tetragonal CdAgNaSiTe4 in I-4, cell parameters taken from NaAgZnSiTe4 by r²SCAN (remark: without LO-TO splitting) -> maximum zone-center phonon frequency (no LO-TO splitting) 367 1/cm
monoclinic PtSeSO8 in Cm, +1.6% biaxial strain parallel to (010) by PET-OMat-S+D3(BJ) (machine-learned potential) (remark: without LO-TO splitting) -> maximum zone-center phonon frequency (no LO-TO splitting) 1265 1/cm
Ra2LaSbO6 in R-3, -1.5% uniaxial strain along [11-20] by PBEsol (remark: without LO-TO splitting) -> maximum zone-center phonon frequency (no LO-TO splitting) 707 1/cm
trigonal B3P2N in P3m1 by PBEsol (remark: without LO-TO splitting) -> maximum zone-center phonon frequency (no LO-TO splitting) 1097 1/cm
monoclinic Ir3Rb2CsS6 in Cm, +1% biaxial strain parallel to (001) by HSE06 (remark: without LO-TO splitting) -> maximum zone-center phonon frequency (no LO-TO splitting) 368 1/cm
B11 CuTi, +1.2% biaxial strain parallel to (100) by r²SCAN (remark: without LO-TO splitting) -> maximum zone-center phonon frequency (no LO-TO splitting) 307 1/cm
tetragonal TeS2 (tellurium disulfide) in P41212 by r²SCAN (remark: without LO-TO splitting) -> maximum zone-center phonon frequency (no LO-TO splitting) 352 1/cm
monoclinic MgSr5S6 in C2/m by r²SCAN (remark: without LO-TO splitting) -> maximum zone-center phonon frequency (no LO-TO splitting) 266 1/cm
tetragonal RbCsGeBr4 in I4mm, +2% biaxial strain parallel to (110) by PBEsol (remark: without LO-TO splitting) -> maximum zone-center phonon frequency (no LO-TO splitting) 123 1/cm
tetragonal NiNbV2 in P4/mmm by r²SCAN (remark: without LO-TO splitting) -> maximum zone-center phonon frequency (no LO-TO splitting) 255 1/cm
tetragonal AlGa4N5 in I-4m2, at a pressure of 2 GPa by r²SCAN (remark: without LO-TO splitting) -> maximum zone-center phonon frequency (no LO-TO splitting) 792 1/cm
orthorhombic Ga3Sc5N8 in Immm by PBEsol (remark: without LO-TO splitting) -> maximum zone-center phonon frequency (no LO-TO splitting) 640 1/cm
monoclinic Cd4K2Cs2AsP3 in Cm, at a pressure of 1 GPa by HSE06 (remark: without LO-TO splitting) -> maximum zone-center phonon frequency (no LO-TO splitting) 307 1/cm
Si3GeSn2 in I-4m2, +2% biaxial strain in the (001) plane by PBEsol (remark: without LO-TO splitting) -> maximum zone-center phonon frequency (no LO-TO splitting) 350 1/cm
triclinic HfAu2BaSe3S in P1, cell parameters taken from BaAg2HfSe3S by PBEsol (remark: without LO-TO splitting) -> maximum zone-center phonon frequency (no LO-TO splitting) 344 1/cm
hexagonal CuAg in P63/mmc by PBEsol (remark: without LO-TO splitting) -> maximum zone-center phonon frequency (no LO-TO splitting) 282 1/cm